Computed values

| Compound | Case | Functional | Remark | Result |
|---|---|---|---|---|
| substitutional nitrogen impurity (N_O) in amorphous In-Ga-Zn-O of composition In:Ga:Zn = 3:2:1 | on a host O site, original nearest neighbours Ga (1.88 Å), Ga (1.89 Å), In (2.25 Å) and In (2.29 Å) | r²SCAN | a learned potential made the glass; not checked against measurements, and a related check on crystals missed; one site in one model | ΔE_rxn of O vacancy filling (½N2 reference, charge 0 → -1, E_F = E_C, negative when favored) 0.21 eV; ΔE_rxn of O vacancy filling (½N2 reference, charge +2 → -1, E_F = E_C, negative when favored) 0.14 eV |
| free-standing monolayer PdS2 (pentagonal) | - | dielectric-dependent range-separated hybrid r2SCAN | - | calculated VBM–CBM gap 2.76 eV |